DFT results

Within r2SCAN meta-GGA, CuNb4Si [P4/mcc] is found to have a volume-normalised absorption cross-section of a small spherical particle in water over 400–700 nm of 12 μm²/μm³ and a volume-normalised absorption cross-section of a small spherical particle in water over 700–1350 nm of 4.1 μm²/μm³.
CuPd9Sc2 [P4/mmm] was studied in r2SCAN meta-GGA, where its volume-normalised absorption cross-section of a small spherical particle in water over 400–700 nm equals 12 μm²/μm³ and its volume-normalised absorption cross-section of a small spherical particle in water over 700–1350 nm equals 6.5 μm²/μm³.
C2SbZr3 [P63/mmc] was studied in r2SCAN meta-GGA, where its volume-normalised absorption cross-section of a small spherical particle in water over 400–700 nm equals 19 μm²/μm³ and its volume-normalised absorption cross-section of a small spherical particle in water over 700–1350 nm equals 5.4 μm²/μm³.
CaRhSi2Zn [I-4m2] was studied in r2SCAN meta-GGA, where its volume-normalised absorption cross-section of a small spherical particle in water over 400–700 nm equals 21 μm²/μm³ and its volume-normalised absorption cross-section of a small spherical particle in water over 700–1350 nm equals 7.3 μm²/μm³.
Within r2SCAN meta-GGA, Cu2RhSr [R3m] is found to have a volume-normalised absorption cross-section of a small spherical particle in water over 400–700 nm of 17 μm²/μm³ and a volume-normalised absorption cross-section of a small spherical particle in water over 700–1350 nm of 6.1 μm²/μm³.
Within r2SCAN meta-GGA, CuS2Se3Y6 [C2/m] is found to have a volume-normalised absorption cross-section of a small spherical particle in water over 400–700 nm of 29 μm²/μm³ and a volume-normalised absorption cross-section of a small spherical particle in water over 700–1350 nm of 9.5 μm²/μm³.
Within r2SCAN meta-GGA, CGaTaZr [P-6m2] is found to have a volume-normalised absorption cross-section of a small spherical particle in water over 400–700 nm of 14 μm²/μm³ and a volume-normalised absorption cross-section of a small spherical particle in water over 700–1350 nm of 5.1 μm²/μm³.
La3YIn12 [P4/mmm] was studied in r2SCAN meta-GGA, where its volume-normalised absorption cross-section of a small spherical particle in water over 400–700 nm equals 16 μm²/μm³ and its volume-normalised absorption cross-section of a small spherical particle in water over 700–1350 nm equals 3.4 μm²/μm³.
Within r2SCAN meta-GGA, In3RhZr12 [P4/mmm] is found to have a volume-normalised absorption cross-section of a small spherical particle in water over 400–700 nm of 16 μm²/μm³ and a volume-normalised absorption cross-section of a small spherical particle in water over 700–1350 nm of 4.2 μm²/μm³.
Within r2SCAN meta-GGA, Co3Si7Y3 [Amm2] is found to have a volume-normalised absorption cross-section of a small spherical particle in water over 400–700 nm of 15 μm²/μm³ and a volume-normalised absorption cross-section of a small spherical particle in water over 700–1350 nm of 5.2 μm²/μm³.
BaCu2In [R-3m] was studied in r2SCAN meta-GGA, where its volume-normalised absorption cross-section of a small spherical particle in water over 400–700 nm equals 33 μm²/μm³ and its volume-normalised absorption cross-section of a small spherical particle in water over 700–1350 nm equals 6.4 μm²/μm³.
Within r2SCAN meta-GGA, CLaMoSi2W [Pmmm] is found to have a volume-normalised absorption cross-section of a small spherical particle in water over 400–700 nm of 13 μm²/μm³ and a volume-normalised absorption cross-section of a small spherical particle in water over 700–1350 nm of 4.9 μm²/μm³.